DFT results

* In3PSb2 [I-4m2], (100) surface, 4.5 Å film: PET-OMAD-S (machine-learned potential) γ_surf 0.4 J/m2
* Mo₂WTe₆ [#156]: rev-vdW-DF2 lattice parameter a 3.540 angstrom, c 21.19 angstrom
* Ga₂NP [#156]: DFT (PBEsol) near-Fermi-level density of states (DOS, window half-width ≈ 0.4 eV) 0.078 states/eV per atom, VRH shear modulus G 56.09 GPa, polycrystalline Young's modulus (Hill) 144.2 GPa, single-crystal elastic constant C11 178.5 GPa, single-crystal elastic constant C12 81.24 GPa, single-crystal elastic constant C13 59.58 GPa
* In₂CO [#156], (112̄0)-oriented surface, 3.7 Å thick film: DFT (PBE) ionization potential (IP) 5.1 eV